(101) monoclinic InGa2As3 surface (space group Cc, monoclinic), As termination above InGa2As, from the bulk band edges by HSE06 → E_vac − E_VBM 5.24 eV
kröhnkite (Na2Cu(SO4)2·2H2O), (010) slab, H termination above O, from the bulk band edges by HSE06 → E_vac − E_VBM 7.93 eV
LiNO3 (space group R-3c), (0001) surface, ending in half a plane of Li over NO3, from the bulk band edges by r²SCAN → E_vac − E_VBM 6.62 eV
(2-1-15) trigonal InSiS3 surface (space group P-31m, trigonal), S (out of In2S6) termination above 3 S (out of In2S6), Si, In2S3 (out of In2S6), Si, Si, In2S5 (out of In2S6) and Si, from the bulk band edges by HSE06 → E_vac − E_VBM 7.30 eV
(101) triclinic C28H22CuN8O6 surface (space group P-1, triclinic), H (out of CuH6O2) termination above H (out of H2O), CH (out of C2H3), CN (out of C2N), N, C2H (out of C3H2), a half-occupied layer of C, CH, a half-occupied layer of C, N, CH (out of C3H2), C2N, C (out of C2N), CH2 (out of C2H3), C, CO, HO (out of H2O), CuH5O2 (out of CuH6O2) and H2O, from the bulk band edges by r²SCAN+rVV10 → E_vac − E_VBM 4.76 eV
(113) orthorhombic Cu2MgSiSe2S2 surface (space group Fmm2, orthorhombic), Cu termination above S, from the bulk band edges by r²SCAN → E_vac − E_VBM 5.19 eV
(100) cubic ordered GaAs0.75P0.25 surface (space group P-43m, cubic), a half-occupied layer of Ga termination above AsP, from the bulk band edges by r²SCAN → E_vac − E_VBM 4.87 eV
(111) orthorhombic BaZn2Si2O7 surface (space group Cmcm, orthorhombic), Ba termination above 2 O, from the bulk band edges by r²SCAN → E_vac − E_VBM 5.76 eV
(001) tetragonal Ca2Bi surface (space group I4/mmm, tetragonal), Ca termination above Bi, from the bulk band edges by r²SCAN+rVV10 → E_vac − E_VBM 2.72 eV
Al4C2SeS (space group I-4), (102) surface, ending in Al over Al2C2SeS, from the bulk band edges by HSE06 → E_vac − E_VBM 6.21 eV
(001) monoclinic LaY3O6 surface (space group C2, monoclinic), YO3 termination above 2 Y, from the bulk band edges by HSE06 → E_vac − E_VBM 5.72 eV
(101) tetragonal LaZnSbO surface (space group P4/nmm, tetragonal), La termination above ZnO, from the bulk band edges by r²SCAN → E_vac − E_VBM 2.78 eV
(001) orthorhombic LiBa2Cu3O6 surface (space group Fmmm, orthorhombic), 2 Ba termination above 2 O, from the bulk band edges by r²SCAN (remark: The ionisation energy lies outside the usual range, so it may be wrong) → E_vac − E_VBM 1.66 eV
(110) orthorhombic Ba3GaSb3 surface (space group Pnma, orthorhombic), Ba termination above Sb, Ba (out of BaSb), Sb (out of BaSb), Ga, Ba, Sb, Ba, Sb, Ba, Sb and Ga, from the bulk band edges by r²SCAN+rVV10 → E_vac − E_VBM 3.22 eV
(110) triclinic C20H26CoF8N4O10 surface (space group P-1, triclinic), H (out of C2OH) termination above C (out of C2OH), 2 H (out of FH2), HN (out of H2N), CH (out of COH), C, OH (out of OFH), CN, a half-occupied layer of H and CF, from the bulk band edges by HSE06 → E_vac − E_VBM 5.49 eV
(010) monoclinic MnP4 surface (space group Cc, monoclinic), 2 P termination above P, from the bulk band edges by HSE06 → E_vac − E_VBM 5.68 eV
(001) tetragonal Rb2MnCl4 surface (space group I4/mmm, tetragonal), Cl termination above Rb, from the bulk band edges by HSE06 → E_vac − E_VBM 6.15 eV
(001) tetragonal SrCrF4 surface (space group I4/mcm, tetragonal), a half-occupied layer of Cr termination above 2 F, from the bulk band edges by r²SCAN+U → E_vac − E_VBM 5.39 eV
(110) pyrochlore Y2Hf2O7 surface (space group Fd-3m, cubic), a half-occupied layer of O termination above a half-occupied layer of YHf, a half-occupied layer of O and YHfO3, from the bulk band edges by HSE06 → E_vac − E_VBM 6.64 eV
PtP2O6 (space group Pmna), (101) surface, ending in half a plane of O over O and P, from the bulk band edges by HSE06 → E_vac − E_VBM 8.92 eV
(101) tetragonal Nb2Ir2InSb surface (space group I-42d, tetragonal), NbSb termination above Ir, from the bulk band edges by r²SCAN → E_vac − E_VBM 4.35 eV
(101) orthorhombic AgAlTeSe surface (space group I212121, orthorhombic), Ag termination above Se, from the bulk band edges by r²SCAN+rVV10 → E_vac − E_VBM 5.65 eV
(001) monoclinic Pb3O(OH)2I2 surface (space group C2/m, monoclinic), I termination above Pb, from the bulk band edges by HSE06 → E_vac − E_VBM 6.26 eV
La2CuScTe5 (space group Cmc21), (001) surface, ending in half a plane of La over Te and La, from the bulk band edges by HSE06 → E_vac − E_VBM 4.47 eV
(201) monoclinic Hf3N4 surface (space group C2/m, monoclinic), N termination above Hf, from the bulk band edges by HSE06 → E_vac − E_VBM 6.07 eV
(100) cubic GaMo4Se8 surface (space group F-43m, cubic), 4 Se termination above 2 Mo, from the bulk band edges by HSE06 → E_vac − E_VBM 5.53 eV
(101) tetragonal BeP2 surface (space group P41212, tetragonal), BeP termination above P, from the bulk band edges by r²SCAN → E_vac − E_VBM 5.82 eV
(10-11) trigonal YF3 surface (space group P-3c1, trigonal), 2 F termination above F, from the bulk band edges by HSE06 → E_vac − E_VBM 11.69 eV
(111) half-Heusler ZrCoBi surface, Zr termination above Co, from the bulk band edges by r²SCAN → E_vac − E_VBM 3.71 eV
(100) tetragonal ordered Hg0.5Zn0.5Te surface (space group P-4m2, tetragonal), HgTe termination above ZnTe, from the bulk band edges by r²SCAN+rVV10 → E_vac − E_VBM 5.16 eV
(110) triclinic Tb2CuGe4O12 surface (space group P-1, triclinic), O termination above GeO, O and O, from the bulk band edges by r²SCAN (remark: 4f levels left out) → E_vac − E_VBM 6.90 eV
Ba3YRu2O9 (space group P63/mmc), (0001) surface, ending in half a plane of Y over 3 O, from the bulk band edges by r²SCAN → E_vac − E_VBM 2.19 eV